Fr2TaOCl5 (I4mm), (100) surface, 14.2 Å film; HSE06; electron affinity χ: 3.48 eV
In2Al3N5 (C2), (100) surface, 14.6 Å film; r²SCAN; electron affinity χ: 3.33 eV
Cu<sub>2</sub>CdSiS<sub>2</sub>Te<sub>2</sub> (#42), (110) facet, film 14.4 angstroms in thickness; r²SCAN; electron affinity χ: 4.18 eV
Al<sub>2</sub>Si<sub>2</sub>O<sub>7</sub> (#12), (010) facet, film 8.1 angstroms in thickness; r²SCAN+D3(BJ); electron affinity χ: 2.61 eV
InGa<sub>2</sub>Al<sub>2</sub>Sb<sub>5</sub> (#8), (010) facet, film 8.8 angstroms in thickness; HSE06; electron affinity χ: 3.80 eV
In<sub>2</sub>O<sub>3</sub> (#12), (001) facet, film 6.6 angstroms in thickness; PBEsol; electron affinity χ: 5.81 eV [experiment: In2O3 (Ia-3): electron affinity 4.3 eV]
TlNbOF<sub>4</sub> (#5), (100) facet, film 9.3 angstroms in thickness; r²SCAN; electron affinity χ: 3.65 eV
BaSbSe<sub>2</sub>F (#14), 2D sheet, 2-layer-thick film; HSE12+SOC; electron affinity χ: 4.08 eV
Ba5SnS6 (C2/m), (010) surface, 6.6 Å film; PBEsol; electron affinity χ: 2.08 eV
BaLaAgS3 (P21/m), (010) surface, 4.2 Å film; PBEsol; electron affinity χ: 2.01 eV
KZnP, film, in (11-20) orientation,, approx. thickness 8 Å, Rb instead of the outermost K; LDA; electron affinity χ: 2.42 eV
In<sub>3</sub>GaTe<sub>2</sub>Se<sub>2</sub>, 2D sheet; SCAN (remark: doubtful); electron affinity χ: 4.44 eV
ilmenite-type MgGeO3 (R-3), (10-11) surface, 16.4 Å film; r²SCAN; electron affinity χ: 2.94 eV
K<sub>2</sub>CuCoH<sub>6</sub> (#164), (11-20) facet, film 11.1 angstroms in thickness; PBEsol; electron affinity χ: 2.13 eV
Ge (#96), (100) facet, hydrogen-terminated film, 14.8 Å thick; optB88-vdW; electron affinity χ: 4.06 eV
scheelite LuVO<sub>4</sub>, (101) facet, film 13.5 angstroms in thickness; r²SCAN+rVV10; electron affinity χ: 3.22 eV